Computed values

1. HfTi2Se [Cmcm], (010) surface, 14.6 Å film: HSE06 near-Fermi-level density of states (DOS, window half-width ≈ 0.2 eV) 0.573 states/eV per atom
2. Cu3O6Sr2Y, (101) film, thickness: approx. 11 Å, indexing: ordered cell: r²SCAN near-Fermi-level density of states (DOS, window half-width ≈ 0.2 eV) 0.257 states/eV per atom
3. CaPd2SiP [I4mm]: HSE06 near-Fermi-level density of states (DOS, window half-width ≈ 0.2 eV) 0.318 states/eV per atom
4. NZr2 [I4_1/amd], (101) surface plane, thickness t = 8.1 Å: r²SCAN near-Fermi-level density of states (DOS, window half-width ≈ 0.2 eV) 0.944 states/eV per atom